Crystal	Symmetry	Case	Method	Result
C2SiTa2V	I4mm	neutral Si vacancy (Vac_Si), 30-atom cell	r2SCAN	average DOS within approximately ±0.4 eV of the Fermi level 0.371 states/eV per atom
Al5Co	P-3m1	Ga atom occupying an Al lattice site (Ga_Al) (site 2 of 3), 1 in 20	r2SCAN	average DOS within approximately ±0.4 eV of the Fermi level 0.437 states/eV per atom; DOS spin polarization near EF -21.84 %; net μ_spin per cell 3.171 μB; maximum local spin moment 1.033 μB
Ba6GaSb2	P31m	neutral H interstitial, 27-atom cell	optPBE-vdW	average DOS within approximately ±0.4 eV of the Fermi level 0.832 states/eV per atom
Ag3Sr2Zn	Fmmm	Ga atom occupying a Zn lattice site (Ga_Zn), 1 in 6	PBEsol	average DOS within approximately ±0.4 eV of the Fermi level 0.528 states/eV per atom
Pd (palladium)	-	-	r²SCAN+D3(BJ)-ATM	average DOS within approximately ±0.4 eV of the Fermi level 1.734 states/eV per atom
Mn5B3	Fmmm	neutral B vacancy (10-fold site), 32-atom cell	r²SCAN+rVV10	average DOS within approximately ±0.4 eV of the Fermi level 0.506 states/eV per atom; DOS spin polarization near EF 21.87 %; net μ_spin per cell 35.37 μB; maximum local spin moment 2.464 μB
BaMg2AgSi	I4mm	-	rMGGAC	average DOS within approximately ±0.4 eV of the Fermi level 0.418 states/eV per atom
AlCuMg3PdY3	P3	neutral Y vacancy (V_Y), 27-atom cell	r2SCAN	average DOS within approximately ±0.4 eV of the Fermi level 0.686 states/eV per atom
Cu6GeIn2Y6	C2/m	-	r2SCAN	average DOS within approximately ±0.4 eV of the Fermi level 0.629 states/eV per atom; Y2Cu2Ge–Y2Cu2In mixing energy (Cmmm endmembers as reference) 7.132 meV atom⁻¹
Y3RhSi3	P-1	neutral Si vacancy (next to 3 Rh, 1 Si and 5 Y), 28-atom cell	HSE03	average DOS within approximately ±0.4 eV of the Fermi level 0.498 states/eV per atom
AuPd2Pt	C2/m	-	HSE06	average DOS within approximately ±0.4 eV of the Fermi level 0.847 states/eV per atom
FePt3	P6_3/mmc	neutral interstitial H atom (H_i), 24-atom cell	WC	average DOS within approximately ±0.4 eV of the Fermi level 0.974 states/eV per atom; DOS spin polarization near EF -26.54 %; net μ_spin per cell 26.7 μB; maximum local spin moment 3.236 μB